DFT results

trigonal HfZrSe2Te2 (P3m1) (1 + 1 superlattice) was studied in r²SCAN+D3(BJ), where its V/N equals 28.1 Å³ per atom.